With BEEF-vdW, we obtain for neutral interstitial F in PbReF6 [#148] (supercell size: 32 atoms, reference: pure elements) (remark: doubtful: it includes the strain energy of another functional's geometry) a formation energy of -1.97 eV. Calculations on a neutral Ti-site vacancy (site 2 of 3) in Ti3PtSi4 [#6] (supercell size: 32 atoms, reference: pure elements) with DFT-r2SCAN yield a formation energy of 1.90 eV. Calculations on a neutral Mn-site vacancy (next to 2 Co, 1 Fe, 3 Mn and 6 Ni) in Mn2Fe3Co2Ni3 [#6] (supercell size: 30 atoms, reference: pure elements) with DFT-HSE06 (remark: doubtful: it includes the strain energy of another functional's geometry) yield a formation energy of -0.66 eV. Calculations on a neutral Sb vacancy in Zr5Sb3P [P63/mcm] (36-atom cell, from the pure elements) with DFT (LDA) (remark: doubtful: it includes the strain energy of another functional's geometry) yield a formation energy of 3.60 eV.